{"compound": "reaction Ru(EtCp)2(g) + 3/2 SiH3Cl(g) → RuSi(s) + 2 cyclo[C(CHCH3)CHCHCHCH](g) + 1/2 SiHCl3(g) + 3 H2(g)", "method": "RPBE//rev-vdW-DF2", "remark": "this method missed its lab check, putting depositions too far uphill", "electronic reaction energy [eV]": 0.81, "reaction free energy with each gas at 1 bar (200 °C) [eV]": -1.59, "reaction free energy with each gas at 1 bar (300 °C) [eV]": -2.01, "reaction free energy with each gas at 1 bar (400 °C) [eV]": -2.44}
{"compound": "the reaction Ru(MeCp)2(g) + 24 O3(g) → Ru(s) + 12 CO2(g) + 7 H2(g) + 24 O2(g)", "method": "r2SCAN+rVV10//rev-vdW-DF2", "remark": "this method missed its lab check, putting depositions too far uphill", "electronic reaction energy [eV]": -89.48, "reaction free energy with each gas at 1 bar (200 °C) [eV]": -101.97, "reaction free energy with each gas at 1 bar (300 °C) [eV]": -104.41, "reaction free energy with each gas at 1 bar (400 °C) [eV]": -106.82}
{"compound": "reaction MoO2(acac)2(g) + 9 H2(g) → Mo(s) + 5 C2H4(g) + 6 H2O(g)", "system": "acac: acetylacetonate", "method": "optB88-vdW//rev-vdW-DF2", "remark": "this method missed its lab check, putting depositions too far uphill", "electronic reaction energy [eV]": 1.95, "reaction free energy with each gas at 1 bar (200 °C) [eV]": 1.21, "reaction free energy with each gas at 1 bar (300 °C) [eV]": 0.81, "reaction free energy with each gas at 1 bar (400 °C) [eV]": 0.46}
{"compound": "reaction 2 RuCp2(g) + 3 SiH3CH3(g) → Ru2Si3(s) + 23/2 C2H2(g) + 15/2 H2(g)", "method": "RPBE//rev-vdW-DF2", "remark": "this method missed its lab check, putting depositions too far uphill", "electronic reaction energy [eV]": 22.22, "reaction free energy with each gas at 1 bar (200 °C) [eV]": 10.65, "reaction free energy with each gas at 1 bar (300 °C) [eV]": 8.58, "reaction free energy with each gas at 1 bar (400 °C) [eV]": 6.48}
{"compound": "reaction Rh(acac)(cod)(g) + 11/4 chd(g) → Rh(s) + 55/12 C6H6(g) + 2 CO(g) + 27/4 H2(g)", "system": "acac: acetylacetonate, chd: 1,3-cyclohexadiene, cod: 1,5-cyclooctadiene", "method": "r2SCAN+rVV10//rev-vdW-DF2", "remark": "this method missed its lab check, putting depositions too far uphill", "electronic reaction energy [eV]": 3.96, "reaction free energy with each gas at 1 bar (200 °C) [eV]": -3.68, "reaction free energy with each gas at 1 bar (300 °C) [eV]": -4.94, "reaction free energy with each gas at 1 bar (400 °C) [eV]": -6.21}
{"compound": "the reaction IrH(PF3)4(g) + 6 H2(g) + 11/3 NH3(g) → Ir(s) + 11/6 N2(g) + 4 PH3(g) + 12 HF(g)", "method": "RPBE//rev-vdW-DF2", "remark": "this method missed its lab check, putting depositions too far uphill", "electronic reaction energy [eV]": 8.73, "reaction free energy with each gas at 1 bar (200 °C) [eV]": 2.74, "reaction free energy with each gas at 1 bar (300 °C) [eV]": 1.57, "reaction free energy with each gas at 1 bar (400 °C) [eV]": 0.41}
{"compound": "reaction Ta((CH3)3CN)(N(CH3)2)3(g) + 4 SiH3Cl(g) → TaSi2(s) + CH3C(CH2)CH3(g) + 2 CH3NCH2(g) + 2 SiCl2(g) + 2 HCN(g) + 19/2 H2(g)", "method": "r2SCAN+rVV10//rev-vdW-DF2", "remark": "this method missed its lab check, putting depositions too far uphill", "electronic reaction energy [eV]": 10.50, "reaction free energy with each gas at 1 bar (200 °C) [eV]": 1.80, "reaction free energy with each gas at 1 bar (300 °C) [eV]": 0.28, "reaction free energy with each gas at 1 bar (400 °C) [eV]": -1.27}
{"compound": "reaction Ti(N(CH3)2)3Cp(g) + 2 SiH3CH3(g) → TiSi2(s) + 7/5 CpH(g) + 3 CH3NCH2(g) + 29/5 H2(g)", "method": "rev-vdW-DF2", "remark": "this method missed its lab check, putting depositions too far uphill", "electronic reaction energy [eV]": 5.79, "reaction free energy with each gas at 1 bar (200 °C) [eV]": 0.47, "reaction free energy with each gas at 1 bar (300 °C) [eV]": -0.45, "reaction free energy with each gas at 1 bar (400 °C) [eV]": -1.37}
{"compound": "the reaction Co(CO)3(NO)(g) + 9/2 SiH2Cl2(g) → CoSi2(s) + 5/2 SiCl2(g) + 3 CO(g) + 4 HCl(g) + NH3(g) + H2O(g)", "method": "optB88-vdW//rev-vdW-DF2", "remark": "this method missed its lab check, putting depositions too far uphill", "electronic reaction energy [eV]": 4.97, "reaction free energy with each gas at 1 bar (200 °C) [eV]": 1.10, "reaction free energy with each gas at 1 bar (300 °C) [eV]": 0.29, "reaction free energy with each gas at 1 bar (400 °C) [eV]": -0.51}
{"compound": "reaction ScCp2Cl(g) + 4 Al(CH3)3(g) → Al3Sc(s) + AlCl(g) + 22/5 CpH(g) + 49/5 H2(g)", "method": "optB88-vdW//rev-vdW-DF2", "remark": "this method missed its lab check, putting depositions too far uphill", "electronic reaction energy [eV]": 9.78, "reaction free energy with each gas at 1 bar (200 °C) [eV]": 3.61, "reaction free energy with each gas at 1 bar (300 °C) [eV]": 2.65, "reaction free energy with each gas at 1 bar (400 °C) [eV]": 1.69}
{"compound": "reaction MoH2Cp2(g) + 2 SiHCl3(g) + 2 H2(g) → MoSi2(s) + 2 CpH(g) + 6 HCl(g)", "method": "RPBE//rev-vdW-DF2", "remark": "this method missed its lab check, putting depositions too far uphill", "electronic reaction energy [eV]": 2.76, "reaction free energy with each gas at 1 bar (200 °C) [eV]": 0.69, "reaction free energy with each gas at 1 bar (300 °C) [eV]": 0.24, "reaction free energy with each gas at 1 bar (400 °C) [eV]": -0.19}
{"compound": "reaction 7/6 [Al(N(CH3)2)3]2(g) + TiCl4(g) → TiAl(s) + 4/3 AlCl3(g) + 7/2 HN(CH3)2(g) + 7/2 CH3NCH2(g)", "method": "RPBE//rev-vdW-DF2", "remark": "this method missed its lab check, putting depositions too far uphill", "electronic reaction energy [eV]": 5.23, "reaction free energy with each gas at 1 bar (200 °C) [eV]": -0.22, "reaction free energy with each gas at 1 bar (300 °C) [eV]": -1.26, "reaction free energy with each gas at 1 bar (400 °C) [eV]": -2.29}
{"compound": "the reaction 8/3 Ti(CH3)Cl3(g) + 10/3 Al(CH3)3(g) → TiAl2(s) + 5/3 TiCl4(g) + 4/3 Al(CH3)2Cl(g) + 10 CH3(g)", "method": "r2SCAN+rVV10//rev-vdW-DF2", "remark": "this method missed its lab check, putting depositions too far uphill", "electronic reaction energy [eV]": 15.05, "reaction free energy with each gas at 1 bar (200 °C) [eV]": 9.98, "reaction free energy with each gas at 1 bar (300 °C) [eV]": 9.08, "reaction free energy with each gas at 1 bar (400 °C) [eV]": 8.20}
{"compound": "reaction 5 PtSi(s) + Pt(PF3)4(g) → 2 Pt2Si(s) + 2 PtP2(s) + 3 SiF4(g)", "method": "optB88-vdW//rev-vdW-DF2", "remark": "this method missed its lab check, putting depositions too far uphill", "electronic reaction energy [eV]": -10.70, "reaction free energy with each gas at 1 bar (200 °C) [eV]": -11.71, "reaction free energy with each gas at 1 bar (300 °C) [eV]": -11.89, "reaction free energy with each gas at 1 bar (400 °C) [eV]": -12.07}
{"compound": "reaction Ti(N(CH3)2)4(g) + 3 Al(C2H5)3(g) → Al3Ti(s) + 4 CH3NCH2(g) + 9 C2H4(g) + 13/2 H2(g)", "method": "rev-vdW-DF2", "remark": "this method missed its lab check, putting depositions too far uphill", "electronic reaction energy [eV]": 12.98, "reaction free energy with each gas at 1 bar (200 °C) [eV]": 1.36, "reaction free energy with each gas at 1 bar (300 °C) [eV]": -0.65, "reaction free energy with each gas at 1 bar (400 °C) [eV]": -2.67}
{"compound": "reaction CoCp(CO)2(g) + 2 SiHCl3(g) + 1/2 H2(g) → CoSi(s) + SiCl4(g) + CpH(g) + 2 CO(g) + 2 HCl(g)", "method": "rev-vdW-DF2", "remark": "this method missed its lab check, putting depositions too far uphill", "electronic reaction energy [eV]": 2.04, "reaction free energy with each gas at 1 bar (200 °C) [eV]": 0.37, "reaction free energy with each gas at 1 bar (300 °C) [eV]": 0.04, "reaction free energy with each gas at 1 bar (400 °C) [eV]": -0.28}
{"compound": "the reaction 1/2 [NiCl2]2(g) + 3 SiH4(g) → NiSi2(s) + SiCl2(g) + 6 H2(g)", "method": "rev-vdW-DF2", "remark": "this method missed its lab check, putting depositions too far uphill", "electronic reaction energy [eV]": -2.52, "reaction free energy with each gas at 1 bar (200 °C) [eV]": -4.42, "reaction free energy with each gas at 1 bar (300 °C) [eV]": -4.76, "reaction free energy with each gas at 1 bar (400 °C) [eV]": -5.13}
{"compound": "reaction Pt(CH3)2(cod)(g) + 2 SiH2Cl2(g) → PtSi(s) + CH2CHCCH(g) + SiCl2(g) + 2 C2H2(g) + 3 H2(g) + 2 CH3(g) + 2 HCl(g)", "system": "cod: 1,5-cyclooctadiene", "method": "r2SCAN+rVV10//rev-vdW-DF2", "remark": "this method missed its lab check, putting depositions too far uphill", "electronic reaction energy [eV]": 12.97, "reaction free energy with each gas at 1 bar (200 °C) [eV]": 5.99, "reaction free energy with each gas at 1 bar (300 °C) [eV]": 4.75, "reaction free energy with each gas at 1 bar (400 °C) [eV]": 3.51}
{"compound": "the reaction Ni(CO)4(g) + SiH3CH3(g) → NiSi(s) + 4 CO(g) + H2(g) + CH4(g)", "method": "optB88-vdW//rev-vdW-DF2", "remark": "this method missed its lab check, putting depositions too far uphill", "electronic reaction energy [eV]": 1.48, "reaction free energy with each gas at 1 bar (200 °C) [eV]": -1.09, "reaction free energy with each gas at 1 bar (300 °C) [eV]": -1.59, "reaction free energy with each gas at 1 bar (400 °C) [eV]": -2.08}
{"compound": "reaction 74/7 Ni2Si(s) + Ni(CO)4(g) → 5/7 Ni31Si12(s) + 2 SiO2(s) + 4 C(s)", "method": "r2SCAN+rVV10//rev-vdW-DF2", "remark": "this method missed its lab check, putting depositions too far uphill", "electronic reaction energy [eV]": -10.55, "reaction free energy with each gas at 1 bar (200 °C) [eV]": -8.79, "reaction free energy with each gas at 1 bar (300 °C) [eV]": -8.45, "reaction free energy with each gas at 1 bar (400 °C) [eV]": -8.11}
{"compound": "reaction 14/3 Rh(s) + B2H6(g) → 2/3 Rh7B3(s) + 3 H2(g)", "method": "rev-vdW-DF2", "remark": "not checked against measurements", "electronic reaction energy [eV]": -1.69, "reaction free energy with each gas at 1 bar (200 °C) [eV]": -3.19, "reaction free energy with each gas at 1 bar (300 °C) [eV]": -3.42, "reaction free energy with each gas at 1 bar (400 °C) [eV]": -3.66}
{"compound": "reaction 5/8 WSi2(s) + WCl5(g) → 13/8 W(s) + 5/4 SiCl4(g)", "method": "r2SCAN+rVV10//rev-vdW-DF2", "remark": "this method missed its lab check, putting depositions too far uphill", "electronic reaction energy [eV]": -2.55, "reaction free energy with each gas at 1 bar (200 °C) [eV]": -2.59, "reaction free energy with each gas at 1 bar (300 °C) [eV]": -2.60, "reaction free energy with each gas at 1 bar (400 °C) [eV]": -2.60}
{"compound": "reaction RhF6(g) + 5 SiH2I2(g) → RhSi(s) + 3/2 SiF4(g) + 5/2 SiI4(g) + 5 H2(g)", "method": "r2SCAN+rVV10//rev-vdW-DF2", "remark": "this method missed its lab check, putting depositions too far uphill", "electronic reaction energy [eV]": -17.35, "reaction free energy with each gas at 1 bar (200 °C) [eV]": -18.52, "reaction free energy with each gas at 1 bar (300 °C) [eV]": -18.73, "reaction free energy with each gas at 1 bar (400 °C) [eV]": -18.96}
{"compound": "the reaction Ru(Me-amd)2(CO)2(g) + 6 Al(CH3CH(CH2)CH3)3(g) → RuAl6(s) + 6 CH3CH(CH3)CH3(g) + 25/2 CH3C(CH2)CH3(g) + 2 CH3CHNCH3(g) + 2 CO(g) + 2 NH3(g)", "system": "Me-amd: N,N'-dimethylacetamidinate", "method": "r2SCAN+rVV10//rev-vdW-DF2", "remark": "this method missed its lab check, putting depositions too far uphill", "electronic reaction energy [eV]": 3.23, "reaction free energy with each gas at 1 bar (200 °C) [eV]": -10.39, "reaction free energy with each gas at 1 bar (300 °C) [eV]": -13.02, "reaction free energy with each gas at 1 bar (400 °C) [eV]": -15.62}